SCAN predicts that AuTe2I (Pmma) (under biaxial strain of +2.4% in the (001) plane) has an E_strain of 7.779 meV/atom and an avg. in-plane stress (+ = tension) of 1.658 GPa.
r²SCAN predicts that Nb3WO8 (C2/m) (under biaxial strain of -0.75% in the (001) plane) has a cell volume per atom of 12 Å³ per atom.